DFT results

compound, space group, theory, average volume per atom [Å^3/atom]
Mg2Cu3S4Te, R3m, LDA, 20.2